| compound | symmetry | case | functional | spin population summed over all Al atoms [electrons] | spin population summed over all O atoms [electrons] | spin population summed over all Pt atoms [electrons] |
|---|---|---|---|---|---|---|
| alpha-Al2O3 | #167 | Pt in an interstitial position, +1 charge state, S = 1/2, symmetry close to C1 | HSE06 | -0.02 | 0.35 | 0.67 |